- RhMo (P4/mmm, tetragonal): HSE12s near-Fermi-level density of states (DOS, window half-width ≈ 0.2 eV) 0.402 states/eV per atom, mean carrier speed at the Fermi energy 8.997 10⁵ m/s